DFT results

crystal, symmetry, case, theory, remark, result
NH2-functionalized reconstructed α-cristobalite SiO2(101) after replacing 0.6 NH2 per square nanometre with F, -, "periodic surface cell, 1.63 nm² in area", r2SCAN+rVV10, "from a provisional projection; the surface is metastable, as it has a lower form", mean F-Si ICOHP (added F bonded to 1 Si) -8.96 eV; mean F-Si bond order ICOBI (added F bonded to 1 Si) 0.66
"CH3CHOH* on PF3-precovered Ir(111), 2.9 PF3 nm⁻²", -, slab area 1.03 × 10⁻¹⁴ cm² per cell, rev-vdW-DF2, -, shortest bond from adsorbate C to surface Ir 2.10 Å; shortest bond from adsorbate O to surface Ir 2.27 Å; C-H bond length within the adsorbate 1.10 Å; C-C bond length within the adsorbate 1.51 Å; C-O bond length within the adsorbate 1.49 Å; O-H bond length within the adsorbate 0.98 Å
Cu2O, Pn-3m, "N–Cl complex (N_O–Cl_O), charge 0, atom: Cu with 1 O at 1.88 Å, 1 N at 1.89 Å, 5 Cu at 2.43 to 2.48 Å and 1 Cl at 2.80 Å, part of the defect", r2SCAN ΔSCF, "such values missed their lab check, which had only other elements", core-level Cu 2p binding-energy shift (relative to the perfect crystal) 0.10 eV; initial-state part of the Cu 2p shift (relative to the perfect crystal) 0.06 eV; final-state (screening) part of the Cu 2p shift (relative to the perfect crystal) 0.04 eV
a single H adatom on monolayer 1T-HfSe2, -, -, rev-vdW-DF2, the same calculation in r2SCAN+rVV10 missed its lab check on barriers, hopping diffusion barrier in the easiest direction 0.204 eV